Relaxed structures from a DFT study of these cases:
- an As dangling bond (backed by one Al, one Ga and one In) with added Br near the interface of Al2O3 on As-terminated In0.5Ga0.5As(001)
- an As dangling bond (backed by one Al, one Ga and one In) near the interface of Al2O3 on As-terminated In0.5Ga0.5As(001)

They can include metastable forms and reference structures, such as a clean host or a free molecule. Learned potentials proposed many of the starting structures, and made any amorphous part.

A periodic cell (Al58As56BrGa24H3In24O81, charge -1, net moment 1 μB), relaxed in HSE06:
247
Lattice="11.849 0 0 0 11.7451 0 -0.5169 -0.4714 31.2563" pbc="T T T"
As 3.54 3.656 0.142
As 7.915 2.001 0.266
As 8.135 7.72 0.265
As 1.943 1.721 0.369
As 10.632 4.791 0.39
As 0.717 6.391 0.487
As 9.656 9.633 0.657
As 3.596 9.655 0.7
In 5.84 8.721 1.607
In 11.722 2.84 1.74
In 5.685 2.944 1.652
Ga 8.542 11.7 1.688
Ga 2.676 5.419 1.805
In 11.808 8.569 1.824
Ga 2.969 11.702 1.792
Ga 9.016 5.935 1.85
As 10.107 1.291 3.131
As 7.397 4.396 3.076
As 4.178 7.094 3.075
As 1.454 10.21 3.215
As 4.326 1.361 3.292
As 7.336 10.145 3.254
As 1.409 4.108 3.442
As 10.212 7.288 3.483
Ga 8.734 2.834 4.559
Ga 2.847 8.625 4.579
In 5.748 5.728 4.655
In 11.662 11.587 4.699
Ga 2.885 2.726 4.797
Ga 8.725 8.724 4.782
In 5.799 11.579 4.792
In 11.727 5.686 4.854
As 7.415 1.372 6.145
As 1.454 1.265 6.196
As 4.228 4.248 6.208
As 10.045 4.223 6.193
As 1.502 7.23 6.176
As 7.325 7.206 6.167
As 4.154 10.089 6.163
As 10.096 10.171 6.235
In 11.707 2.776 7.622
Ga 2.835 5.734 7.624
Ga 8.698 5.743 7.632
Ga 8.74 -0.088 7.651
In 5.811 2.779 7.67
In 5.764 8.674 7.661
In 11.714 8.663 7.652
Ga 2.814 11.556 7.659
As 4.19 1.303 9.122
As 10.117 1.336 9.123
As 1.44 4.279 9.082
As 7.357 4.29 9.144
As 4.175 7.181 9.115
As 10.078 7.205 9.109
As 7.368 10.175 9.106
As 1.446 10.121 9.152
Ga 2.814 2.812 10.543
In -0.152 -0.135 10.593
In 5.795 -0.135 10.619
Ga 8.753 2.818 10.557
In 5.73 5.73 10.616
In 11.655 5.703 10.558
Ga 2.805 8.617 10.582
Ga 8.728 8.711 10.579
As 1.417 1.395 12.02
As 1.385 7.163 12.033
As 7.328 7.233 12.035
As 4.218 10.059 12.021
As 7.391 1.402 12.051
As 4.148 4.242 12.094
As 10.108 4.217 12.077
As 10.107 10.167 12.079
Ga 2.822 -0.149 13.324
Ga 8.679 5.717 13.425
Ga 8.79 -0.015 13.509
Ga 2.693 5.675 13.512
In -0.161 8.654 13.529
In -0.143 2.795 13.623
In 5.818 2.84 13.576
In 5.777 8.645 13.62
As 4.161 1.256 14.816
As 1.449 10.254 14.835
As 9.992 7.148 14.895
As 7.429 10.278 14.915
As 4.027 7.13 14.96
As 7.33 4.427 15.074
As 10.149 1.353 15.171
As 1.398 4.257 15.17
Ga 8.805 8.791 16.329
Ga 2.865 8.872 16.301
In 5.646 -0.191 16.384
Ga 2.793 2.533 16.427
Ga 8.718 2.949 16.483
In 11.539 5.797 16.505
In -0.066 -0.223 16.617
In 5.529 5.724 16.588
As 0.757 7.992 17.513
As 6.59 7.982 17.515
H 8.441 0.343 17.745
As 2.141 0.579 17.794
As 7.331 1.378 17.769
As 4.581 3.517 17.77
As 10.663 9.484 17.932
As 4.701 9.614 17.88
As 9.986 4.524 18.254
H 1.078 7.701 18.965
Al 3.005 3.956 19.438
O 9.594 -0.234 19.743
O 1.402 4.666 19.738
O 6.878 5.907 19.828
Al -0.172 3.75 19.86
Al 6.912 7.852 19.907
O -0.014 1.965 19.958
Al 8.63 5.723 19.985
Al 1.566 1.065 20.081
Al 7.459 1.75 20.196
O 6.94 9.621 20.192
O 4.511 0.367 20.313
O 8.768 7.497 20.399
Al 10.397 1.052 20.503
O 9.129 2.337 20.528
Al 8.321 10.682 20.52
O 2.74 2.508 20.641
O 3.812 5.176 20.552
Al 5.612 10.826 20.596
O 6.094 2.8 20.706
Al 4.493 1.977 20.758
O 7.11 0.172 20.936
Al 5.469 5.755 20.87
Al 2.119 5.851 21.023
O 5.439 7.521 21.071
O 1.119 -0.106 21.279
O 2.619 7.534 21.372
O 11.134 3.873 21.58
O 8.737 4.97 21.613
O 0.375 6.401 21.562
Al 9.826 8.265 21.659
O -0.326 8.913 21.82
O 9.121 9.892 21.883
Al 9.326 3.331 22.016
Al 4.126 8.329 21.985
O 4.721 10.041 21.991
O 10.503 0.73 22.278
Al 1.063 7.874 22.34
O 6.233 5.134 22.393
Al 0.625 10.419 22.366
O 4.405 2.675 22.483
Al 6.171 3.336 22.457
O 1.971 4.785 22.483
O 7.788 2.56 22.645
Al 0.17 5.007 22.605
Al 2.709 3.227 22.738
Al 7.914 5.904 22.931
O 9.276 7.179 22.982
O 1.919 9.411 22.996
Al 9.722 10.858 23.237
Al 11.413 1.847 23.319
O 1.229 2.45 23.277
Al 4.776 10.986 23.554
O 5.876 0.757 23.732
O 10.095 2.994 23.665
O 4.084 7.716 23.684
O 11.401 10.716 23.84
O 8.464 0.055 24.02
Al 7.443 1.507 24.032
O 1.182 7.33 24.034
O 3.527 0.507 24.086
O 7.082 7.08 24.186
O 6.115 3.143 24.302
O 11.391 5.191 24.278
O 6.115 10.03 24.343
Al 4.618 1.941 24.428
O 8.296 4.86 24.401
Al 2.559 8.558 24.521
O 9.029 9.468 24.503
O 3.219 3.31 24.587
Al 8.787 7.745 24.607
Al 5.386 7.177 24.741
O 3.735 9.961 24.818
Al 9.944 4.272 24.897
Al 7.689 10.475 24.943
O -0.011 1.373 24.969
Al 6.663 4.604 25.126
Al 1.515 2.396 25.173
O 5.108 5.475 25.224
Al 0.747 6.125 25.26
Al -0.14 -0.286 25.42
Al 3.011 -0.304 25.652
O 7.852 1.651 25.841
Al 3.573 4.646 25.781
O 2.398 5.886 25.812
O 9.547 7.033 25.954
Al 5.312 9.839 25.957
O 1.332 10.778 26.048
O 2.469 1.309 26.208
O 4.926 1.977 26.245
O 0.923 3.676 26.18
O 5.354 8.092 26.256
O 2.188 8.436 26.272
O 9.829 3.441 26.449
O 10.333 0.069 26.516
Al 9.476 1.665 26.638
O 7.101 10.243 26.572
Al 6.518 2.317 26.817
O 6.784 4.077 26.773
O 4.416 11.104 26.826
O 0.263 6.735 26.853
Al 10.561 7.572 27.252
O 11.152 9.273 27.307
O 3.437 3.852 27.4
Al 2.127 6.951 27.383
Al 1.145 9.518 27.37
Al 3.47 2.043 27.486
Al 1.106 3.671 27.909
O 3.84 6.456 27.897
Al 5.185 7.575 27.977
Al 10.595 10.84 28.029
Al 7.666 10.002 28.243
Al 9.676 3.706 28.327
O 9.314 1.942 28.39
Al 6.712 4.817 28.383
O 6.574 6.561 28.399
O 8.403 8.455 28.365
O 6.816 2.026 28.492
O 1.797 2.101 28.483
O 11.353 4.099 28.65
O 1.673 5.318 28.626
O 1.803 8.395 28.648
O 0.362 11.156 28.595
Al 4.718 11.194 28.592
O 4.683 9.107 28.723
O 9 11.12 28.716
O 4.387 1.29 28.845
O 8.432 4.9 28.769
O 10.336 6.739 28.822
Al 3.617 4.952 28.911
O 6.501 11.143 28.979
Al 8.412 6.845 29.09
O 2.928 10.975 29.071
Al 7.915 0.793 29.238
O 5.324 4.074 29.184
Al 1.604 0.481 29.289
Al -0.079 5.72 29.33
Al 3.082 9.233 29.586
Al 5.516 2.348 29.753
H 9.518 9.408 30.475
Br 3.997 6.236 30.864

A periodic cell (Al58As56BrGa24H3In24O81, charge -1, net moment 1 μB), relaxed in HSE06:
247
Lattice="11.849 0 0 0 11.7451 0 -0.5169 -0.4714 31.2563" pbc="T T T"
As 3.471 3.695 0.054
As 4.66 10.673 0.229
As 1.957 1.733 0.324
As 8.184 7.675 0.31
As 8.448 1.761 0.412
As 10.677 4.764 0.426
As 0.74 6.358 0.462
As 9.748 9.541 0.653
In 6.086 2.717 1.342
In 5.921 8.788 1.551
Ga 3.136 0.023 1.74
In 11.754 2.794 1.742
Ga 2.713 5.399 1.767
In 0.024 8.503 1.828
Ga 8.766 11.565 1.806
Ga 9.093 5.902 1.908
As 7.489 4.314 3.019
As 4.255 7.133 2.976
As 1.651 10.171 3.067
As 10.28 1.23 3.241
As 4.505 1.477 3.176
As 7.432 10.104 3.297
As 1.491 4.087 3.417
As 10.303 7.272 3.514
In 5.876 5.739 4.538
Ga 2.972 8.629 4.543
Ga 8.844 2.818 4.56
Ga 3.057 2.77 4.732
In 0.063 11.549 4.68
In 5.882 11.638 4.716
In -0.004 5.674 4.848
Ga 8.838 8.728 4.809
As 7.508 1.372 6.126
As 1.612 7.246 6.145
As 7.419 7.188 6.131
As 4.268 10.111 6.109
As 1.639 1.283 6.157
As 10.152 4.216 6.18
As 4.354 4.308 6.153
As 10.259 10.178 6.203
Ga 8.863 -0.088 7.606
In -0.028 2.75 7.578
In 5.903 2.802 7.626
Ga 8.786 5.732 7.608
Ga 2.942 5.751 7.593
In -0.03 8.654 7.646
In 5.857 8.67 7.613
Ga 2.933 11.554 7.64
As 1.535 4.28 9.035
As 4.293 1.316 9.091
As 10.214 1.338 9.093
As 7.441 4.294 9.123
As 4.266 7.197 9.09
As 10.164 7.197 9.081
As 1.543 10.131 9.129
As 7.467 10.174 9.052
Ga 2.89 2.81 10.512
Ga 8.836 2.816 10.53
In -0.112 5.687 10.527
Ga 8.803 8.706 10.545
In -0.072 -0.139 10.573
In 5.891 -0.137 10.579
In 5.807 5.733 10.594
Ga 2.889 8.624 10.564
As 1.483 1.406 11.996
As 7.463 1.406 12.025
As 1.453 7.164 11.998
As 7.4 7.24 12.01
As 4.298 10.075 11.991
As 10.171 10.167 12.049
As 4.214 4.243 12.063
As 10.177 4.221 12.053
Ga 2.886 -0.143 13.298
Ga 8.738 5.715 13.408
Ga 8.844 -0.019 13.492
Ga 2.745 5.669 13.488
In -0.109 8.64 13.5
In -0.093 2.794 13.61
In 5.871 2.833 13.556
In 5.84 8.65 13.596
As 4.204 1.262 14.804
As 1.491 10.258 14.79
As 4.078 7.137 14.917
As 10.041 7.149 14.881
As 7.479 10.282 14.904
As 7.368 4.433 15.051
As 10.181 1.362 15.157
As 1.436 4.262 15.154
Ga 8.844 8.788 16.324
Ga 2.903 8.874 16.255
In 5.682 -0.193 16.37
Ga 2.825 2.533 16.42
Ga 8.733 2.955 16.487
In 11.566 5.791 16.51
In -0.034 -0.229 16.58
In 5.554 5.734 16.568
As 0.8 7.993 17.485
As 6.62 7.983 17.515
H 8.445 0.365 17.774
As 2.148 0.573 17.778
As 7.33 1.394 17.775
As 4.577 3.562 17.765
As 4.716 9.61 17.846
As 10.706 9.486 17.914
As 9.972 4.541 18.26
H 1.143 7.724 18.936
Al 2.979 3.958 19.439
O 9.565 -0.252 19.751
O 1.369 4.663 19.751
O -0.055 1.953 19.947
Al -0.2 3.74 19.87
O 6.842 5.912 19.851
Al 6.875 7.851 19.926
Al 8.596 5.728 20.014
Al 1.53 1.053 20.065
Al 7.404 1.749 20.214
O 6.899 9.619 20.218
O 4.483 0.347 20.34
O 8.736 7.501 20.421
Al 10.355 1.046 20.51
O 9.076 2.328 20.544
Al 8.29 10.678 20.537
O 2.713 2.482 20.562
O 3.77 5.177 20.568
O 6.031 2.78 20.736
Al 5.588 10.823 20.655
Al 4.43 1.954 20.8
Al 5.425 5.756 20.888
O 7.083 0.169 20.958
Al 2.075 5.851 21.037
O 5.39 7.524 21.082
O 1.079 -0.109 21.28
O 2.571 7.535 21.394
O 11.091 3.861 21.585
O 8.693 4.967 21.642
O 0.328 6.404 21.575
Al 9.787 8.265 21.692
O 11.482 8.913 21.839
O 9.08 9.895 21.906
Al 9.27 3.318 22.033
Al 4.077 8.324 22.015
O 4.677 10.036 22.028
O 10.461 0.733 22.286
O 6.18 5.127 22.409
Al 1.019 7.875 22.369
Al 0.581 10.423 22.382
O 4.326 2.687 22.502
Al 6.107 3.331 22.485
O 1.918 4.798 22.507
Al 0.109 5.009 22.609
O 7.729 2.564 22.681
Al 2.673 3.274 22.849
Al 7.86 5.896 22.967
O 9.238 7.174 23.008
O 1.869 9.413 23.03
Al 11.368 1.845 23.332
O 1.187 2.465 23.309
Al 9.664 10.868 23.267
Al 4.713 10.981 23.596
O 10.045 2.988 23.674
O 4.029 7.706 23.708
O 5.809 0.76 23.751
O 11.35 10.721 23.856
O 8.413 0.082 24.058
O 3.474 0.502 24.132
Al 7.363 1.519 24.08
O 1.123 7.334 24.066
O 7.035 7.099 24.171
O 6.053 3.127 24.333
O 11.321 5.193 24.277
O 8.229 4.853 24.449
O 6.057 10.044 24.377
Al 4.563 1.929 24.497
O 8.97 9.488 24.512
O 3.183 3.329 24.643
Al 8.728 7.765 24.619
Al 2.496 8.559 24.576
Al 5.347 7.164 24.74
Al 9.89 4.256 24.908
O 3.678 9.954 24.86
O -0.069 1.366 24.982
Al 7.63 10.491 24.973
Al 1.437 2.397 25.199
Al 6.615 4.552 25.202
O 5.085 5.465 25.268
Al 0.693 6.095 25.267
Al -0.197 -0.294 25.446
Al 2.959 -0.313 25.703
Al 3.534 4.67 25.845
O 2.349 5.899 25.812
O 7.726 1.614 25.921
O 9.467 7.073 25.986
Al 5.258 9.836 26.003
O 1.273 10.8 26.101
O 2.404 1.318 26.212
O 0.834 3.706 26.166
O 5.32 8.074 26.245
O 4.861 1.985 26.317
O 2.135 8.469 26.343
O 9.746 3.413 26.45
O 10.253 0.064 26.52
O 7.045 10.224 26.595
Al 9.372 1.637 26.66
O 0.2 6.714 26.849
O 6.712 4.032 26.857
O 4.382 11.123 26.862
Al 6.433 2.272 26.973
Al 10.535 7.585 27.25
O 11.123 9.275 27.343
O 3.331 3.843 27.439
Al 2.046 6.967 27.392
Al 3.364 2.038 27.507
Al 1.153 9.613 27.51
Al 1.009 3.678 27.899
O 3.771 6.422 27.87
Al 5.127 7.536 27.944
Al 10.485 10.817 28.03
Al 9.577 3.699 28.321
Al 7.573 10.014 28.272
O 9.152 1.956 28.39
O 6.51 6.547 28.428
O 8.293 8.47 28.439
O 1.655 2.093 28.454
Al 6.62 4.803 28.455
O 11.254 4.103 28.638
O 1.572 5.326 28.613
O 4.62 9.073 28.646
O 6.643 2.084 28.704
O 1.713 8.336 28.729
O 8.909 11.121 28.714
O 0.205 11.179 28.652
Al 4.605 11.154 28.679
O 8.354 4.891 28.82
O 10.266 6.748 28.818
O 2.685 10.845 28.839
O 4.2 1.264 28.899
Al 3.47 4.975 28.951
O 6.424 11.189 28.974
Al 8.348 6.843 29.093
Al 1.501 0.468 29.241
Al 7.808 0.775 29.312
O 5.17 4.179 29.256
Al -0.159 5.722 29.314
Al 3.06 9.144 29.594
Al 5.214 2.436 29.835
H 9.535 9.377 30.468
Br 3.659 6.601 30.778
